[DFT (r2SCAN)] tetragonal In4P3Sb (I-42m, tetragonal): atomic volume = 28 Å³ per atom